Within r2SCAN+U, a (100)-oriented YCuO$_{3}$ surface (Pnma) is found to have an ionization energy of 6.16 eV.

Within DFT-r2SCAN, the (110) facet of YVO$_{4}$ (yttrium orthovanadate) (P2$_{1}$/c) is found to have an ionization energy of 7.48 eV.

a (0001)-oriented K$_{2}$SiB$_{6}$As surface (R$\bar{3}$m) was studied in DFT-r2SCAN, where its ionization energy equals 2.70 eV.

Within DFT-r2SCAN, the (001) facet of RbBF$_{4}$ (rubidium tetrafluoroborate) (Pnma) is found to have an ionization energy of 9.12 eV.

The (10$\bar{1}$) facet of AlPO$_{4}$ (aluminum phosphate) (P2$_{1}$) was studied in DFT-r2SCAN, where its ionization energy equals 8.23 eV.

Within DFT-r2SCAN, a (001)-oriented Cs$_{2}$IF surface (P4/nmm) is found to have an ionization energy of 5.27 eV.

a (11$\bar{2}$0)-oriented K$_{3}$CaY$_{3}$Te$_{7}$ surface (R3m) was studied in r2SCAN+rVV10, where its ionization energy equals 4.36 eV.

a (001)-oriented LiCuTe surface (P4/nmm) was studied in r2SCAN+rVV10, where its ionization energy equals 3.81 eV.